Calculated properties

orthorhombic Al1 Ga1 Mg6 Pd2 (Pmm2), -1% [010] uniaxial strain by DFT (PBEsol) → atomic volume 18.8 Å³/atom
Mn2Cr3AlS8 (R-3m) by DFT (PBEsol) → atomic volume 17.4 Å³/atom
BaTa2As2O11 (R-3m) by DFT (r2SCAN) → atomic volume 15.6 Å³/atom
orthorhombic Si8 Ta5 W1 (Amm2) by DFT (PBEsol) → atomic volume 14.7 Å³/atom
orthorhombic ordered Ge1.5Si0.5C (Imm2), under 5 GPa pressure by PET-OMAD-S (machine-learned potential) → atomic volume 14.6 Å³/atom
monoclinic Fe5 S8 V1 (Pm), under 20 GPa pressure by DFT (r2SCAN) → atomic volume 12.9 Å³/atom
tetragonal Ag1 Cu1 Mg1 S4 Si1 (I-4) by DFT (PBEsol) → atomic volume 19.6 Å³/atom
trigonal S1 Se1 Sn1 Zn1 (P3m1), +3% (0001) biaxial strain by r2SCAN+rVV10 → atomic volume 26.5 Å³/atom